Simulation summary

1. monoclinic ordered Sc0.125Al0.875N (Cm), strontium-on-aluminum substitution, chemically ordered alloy, 2a site, 4 N neighbors, mean bond length 1.91 Å: DFT-r2SCAN (remark: this charge state isn't settled) strontium Bader net charge at a total defect charge of +2 1.46 e, strontium Bader net charge at a total defect charge of +1 1.43 e